r2SCAN meta-GGA gives an additional manganese atom in the amorphous HfO2 matrix (charge +4, mean over cells' lowest sites) (remark: a learned potential made the glass) a QTAIM charge of Mn of 1.96 e and a spin moment of the whole cell (N↑ − N↓) of 3 Bohr magnetons.
r2SCAN meta-GGA predicts that Mn hopping between interstitial positions in ruthenium monosilicide (No. 221) has a Bader charge on Mn at the saddle point of -0.41 e, a magnetic moment of Mn at the transition state of 0.81 Bohr magnetons, a saddle-point relaxation volume of 21.8 Å^3, a minimum Mn-Si distance at the transition state of 2.03 Å and a minimum Mn-Ru distance at the transition state of 2.08 Å.
r2SCAN meta-GGA gives manganese interstitial in hydrogenated SiCN glass, 39 at.% hydrogen (charge 0, mean over cells' lowest sites) (remark: the glass is a bond-switching model) a QTAIM charge of Mn of 1.14 e and a spin moment of the whole cell (N↑ − N↓) of 5 Bohr magnetons.
r2SCAN meta-GGA predicts that Mn diffusion by exchange with a vacancy in zirconium diboride (No. 191) (on Zr's site, paired with a vacancy of Zr) has a QTAIM charge of Mn in the ground-state configuration of 1.00 e, a magnetic moment of Mn in the lowest-energy state of 3.61 Bohr magnetons, a defect-induced volume change upon relaxation, lowest-energy state of -7.4 Å^3, a minimum Mn-B distance in the ground state of 2.49 Å and a minimum Mn-Zr distance in the ground state of 3.14 Å.
r2SCAN (VASP) gives Mn substituting for In at an intrinsic stacking fault (ISF) on (111) in indium phosphide (No. 216) (charge -1) a Bader charge of Mn at the site nearest the fault plane of 1.0 e, a minimum Mn–P separation for the site nearest the fault plane of 2.462 Å, an off-center displacement of Mn at the site closest to the fault plane of 0.01 Å, a Bader charge on Mn in the bulk-like region far from the fault of 1.0 e, a shortest Mn–P bond length far from the fault of 2.459 Å and an off-center displacement of Mn far from the fault of 0.01 Å.